Crystal, Space group, Theory, Volume [Å³ per atom]
Ti2NCl2, P-3m1, r²SCAN+rVV10, 15.1